1. a free-standing (101) film of 5 cation layers cut from tetragonal (P42/nmc) ZrO2, indexed on a 3.6 × 3.6 × 5.2 Å cell, with 2 × (O replaced by NH) on each face per 45 Å² cell: r2SCAN+rVV10 (remark: not checked against measurements; sensitive to the arrangement of H; the k-mesh can miss a band edge) ionisation potential averaged over the two faces 5.51 eV, electron affinity χ (two-surface average) 2.02 eV, calculated E_gap (counting any surface states) 3.49 eV
2. Pca2_1 Hf0.5Zr0.5O2 (011) slab in vacuum (8 cation layers), 1 × (H⁺ attached to the negative side, F⁻ to the positive side) per 37 Å² cell, Hf and Zr occupying alternate planes, polar along c: one-shot HSE06 on r2SCAN+rVV10 orbitals and geometries (remark: not checked against measurements; sensitive to the arrangement of H; the k-mesh can miss a band edge) ionisation energy E_I on the P+ side 9.03 eV, ionization potential of the negatively polarized surface 6.55 eV, E_vac − E_CBM at the positive polar face 3.85 eV, electron affinity (EA) on the face with negative polarisation charge 1.37 eV, calculated E_gap (counting any surface states) 5.18 eV
3. a free-standing (010) film of 6 cation layers cut from monoclinic (P21/c) HfO2, with 1 HF taken up on each face per 26 Å² cell: HSE06 on r2SCAN+rVV10 geometries (remark: not checked against measurements; sensitive to the arrangement of H; the k-mesh can miss a band edge) ionisation potential averaged over the two faces 8.66 eV, electron affinity χ (two-surface average) 2.79 eV, calculated E_gap (counting any surface states) 5.86 eV